Calculated properties

diamond-cubic Ge, substitutional sulfur impurity, most stable geometry for each charge state; DD-r2SCAN; isotropic elastic dipole in charge state +1 with the Fermi level at the VBM (positive for lattice expansion) 2.7 eV
rock-salt TiC, substitutional lithium impurity at the titanium site; PBEsol (remark: not checked against measurements); diagonal component of the isotropic elastic dipole tensor, P11 = P22 = P33 (positive for lattice expansion) 0.9 eV
3C-GaP, calcium at an interstitial site, at the lowest point of the migration energy curve; HSE06 (remark: not checked against measurements); isotropic elastic dipole in charge state +2 with the Fermi level at the VBM (positive for lattice expansion) 14.6 eV
zinc-blende AlAs (No. 216), titanium at an interstitial site, at the lowest point of the migration energy curve; HSE06 (remark: not checked against measurements); isotropic elastic dipole in charge state +1 with the Fermi level at the VBM (positive for lattice expansion) 4.0 eV